## BF3 on a (2×1)-O overlayer at threefold hollows on W(110), θ_O = 1/2 ML, coverage 0.88 × 10¹⁴ cm⁻², molecular state
rev-vdW-DF2 results
shortest F(adsorbate)-W(surface) bond length: 2.24 Å